First-principles data

initially bare anatase TiO2(001), after adsorbing 3.1 HBr per nm², 1.28 nm² cell; r²SCAN+rVV10 (remark: a rebuilt layer, which a real surface needn't reach; from a provisional projection; the starting surface has a lower form); ICOHP(Br-Ti), mean for added Br bonded to 1 Ti -3.69 eV; mean bromine–titanium bond order (ICOBI) for added bromine bound to 1 Ti 0.83